{"formula": "Cu2SnAg", "sg": "P-6m2", "xc": "DFT-PBE", "resistivity times mean free path, ρλ (in the basal plane) [10⁻¹⁶ Ω m²]": 8.220, "resistivity times mean free path, ρλ (along c) [10⁻¹⁶ Ω m²]": 8.251}
{"formula": "NiAs-type NiSb", "xc": "DFT-PBEsol", "resistivity times mean free path, ρλ (in the basal plane) [10⁻¹⁶ Ω m²]": 9.421, "resistivity times mean free path, ρλ (along c) [10⁻¹⁶ Ω m²]": 10.30}
{"formula": "HfCrNbN₃", "sg": "I4mm, #107", "xc": "DFT-PBE", "resistivity times mean free path, ρλ (in the basal plane) [10⁻¹⁶ Ω m²]": 6.600}
{"formula": "L10 AuAg", "sg": "P4/mmm, #123", "xc": "DFT-PBE", "resistivity times mean free path, ρλ (in the basal plane) [10⁻¹⁶ Ω m²]": 8.844, "resistivity times mean free path, ρλ (along c) [10⁻¹⁶ Ω m²]": 10.28, "Poisson's ratio (Hill average)": 0.390, "longitudinal speed of sound in a polycrystal [km/s]": 3.258, "transverse speed of sound in a polycrystal [km/s]": 1.384, "elastic Debye temperature [K]": 178.4}
{"formula": "NbTiN2", "sg": "P-6m2", "case": "on the lattice of HfTiN2", "xc": "DFT-PBEsol", "resistivity times mean free path, ρλ (in the basal plane) [10⁻¹⁶ Ω m²]": 14.70, "resistivity times mean free path, ρλ (along c) [10⁻¹⁶ Ω m²]": 5.239}
{"formula": "LaCu2", "sg": "P6/mmm", "xc": "DFT-PBEsol", "resistivity times mean free path, ρλ (in the basal plane) [10⁻¹⁶ Ω m²]": 9.535, "resistivity times mean free path, ρλ (along c) [10⁻¹⁶ Ω m²]": 15.96}
{"formula": "IrRhAl₂", "sg": "P4/mmm, #123", "xc": "DFT-PBEsol", "resistivity times mean free path, ρλ (in the basal plane) [10⁻¹⁶ Ω m²]": 16.54, "resistivity times mean free path, ρλ (along c) [10⁻¹⁶ Ω m²]": 20.14, "shear modulus (Hill average) [GPa]": 103.6, "Young's modulus (Hill average) [GPa]": 270.4, "elastic constant C11 [GPa]": 387.2, "elastic constant C12 [GPa]": 124.8}
{"formula": "bct In", "case": "pressurized to 4 GPa", "xc": "DFT-PBE", "resistivity times mean free path, ρλ (in the basal plane) [10⁻¹⁶ Ω m²]": 6.538, "resistivity times mean free path, ρλ (along c) [10⁻¹⁶ Ω m²]": 7.474}
{"formula": "AgGa2", "sg": "R-3m", "xc": "DFT-PBE", "resistivity times mean free path, ρλ (in the basal plane) [10⁻¹⁶ Ω m²]": 7.789, "resistivity times mean free path, ρλ (along c) [10⁻¹⁶ Ω m²]": 9.826}
{"formula": "Hf2Pd", "sg": "I4/mmm", "xc": "DFT-PBEsol", "resistivity times mean free path, ρλ (in the basal plane) [10⁻¹⁶ Ω m²]": 12.08, "resistivity times mean free path, ρλ (along c) [10⁻¹⁶ Ω m²]": 12.15}
{"formula": "PtCu₂Al", "sg": "R3̄m, #166", "case": "using the NiCu₂Al cell parameters", "xc": "DFT-PBEsol", "resistivity times mean free path, ρλ (in the basal plane) [10⁻¹⁶ Ω m²]": 6.801, "resistivity times mean free path, ρλ (along c) [10⁻¹⁶ Ω m²]": 16.77}
{"formula": "AlB2-type VB₂", "sg": "P6/mmm, #191", "xc": "DFT-PBE", "resistivity times mean free path, ρλ (in the basal plane) [10⁻¹⁶ Ω m²]": 7.802, "resistivity times mean free path, ρλ (along c) [10⁻¹⁶ Ω m²]": 6.298}